First-principles data

[r2SCAN+rVV10] C14H14N2O4S in P-1: electron DOS mass mde = 14 m₀, electron effective density of states (Nc) at room temperature = 1.4e+21 per cm³, E_CB2 − E_CB1 = 0.00 eV, hole effective mass = 5.1 m₀, effective hole mass for density of states calculations = 5.1 m₀, 300 K effective density of valence-band states NV = 2.9e+20 per cm³
[r2SCAN] Nd3Ni6Si2 in Im-3m: number of 5d electrons per neodymium atom in filled states = 2.5, barycentre of the filled part of the Nd 5d band referenced to the Fermi energy = -2.52 eV, number of 3d electrons per nickel atom in filled states = 8.9, barycentre of the filled part of the Ni 3d band referenced to the Fermi energy = -2.05 eV, number of 3p electrons per silicon atom in filled states = 3.1, barycentre of the filled part of the Si 3p band referenced to the Fermi energy = -3.47 eV
[r2SCAN] Ca2YNi6Zn9 in P6/mmm: formation enthalpy = -0.35 eV atom⁻¹
[r2SCAN] ZrTa2 in P63/mmc: imaginary part of the interband dielectric function at 3 eV = 21, imaginary part of the interband dielectric function at 5 eV = 9.5
[r2SCAN] Rb2Sr2US6 in C2/m: r2SCAN-calculated gap in the absence of spin-orbit effects = 1.26 eV
[r2SCAN] MgNiAl9 in P63/mmc: volume = 17.1 Å3/atom
[r2SCAN+rVV10] scandium monotelluride in P4/nmm: imaginary part of the interband dielectric function at 3 eV = 6.2, imaginary part of the interband dielectric function at 5 eV = 11
[r2SCAN] NiCrTe3 in R-3: mean atoms-in-molecules (AIM) charge on Ni = 0.29 e, mean atoms-in-molecules (AIM) charge on Cr = 0.95 e, mean atoms-in-molecules (AIM) charge on Te = -0.41 e
[r2SCAN] La3ZnGa3 in C2/m: ωp = 1.70 eV, rms electron group velocity at EF = 2.23 ×10⁵ m/s, figure of merit ρ0λ = 42.3 ×10⁻¹⁶ Ω m², lowest Drude plasma frequency = 1.63 eV, largest principal value of ωp = 1.74 eV, ρλ product along the best axis = 40.8 ×10⁻¹⁶ Ω m²
[r2SCAN] SrPt3Al2 in P6/mmm (remark: metallic, and in good metals electrons carry most of the heat): PBEsol+SOC carrier thermal conductivity LσT at room temperature = 56 W/m-K, B/G = 1.86, longitudinal sound velocity vL = 4.66 km s⁻¹, transverse sound velocity = 2.61 km s⁻¹, average sound velocity = 2.90 km s⁻¹, Debye temperature = 328 K, amorphous limit of the lattice thermal conductivity = 0.79 W/m-K
[r2SCAN] La2Ru3 in Fdd2: real part of the dielectric constant at a wavelength of 633 nm = 3.1, imaginary permittivity ε″ at 633 nm = 31
[HSE06] Pb2AcInTe4 in I-4m2: theoretical Eg = 0.13 eV